DFT results

- Sn4O2F2IBr [No. 35]: SevenNet-l3i5+D3(BJ) (machine-learned potential) (remark: doubtful: the cell and its end members may not have kept one structure) enthalpy of mixing ΔH_mix from the Cmme end members Sn2OFBr and Sn2OFI 2.707 meV atom⁻¹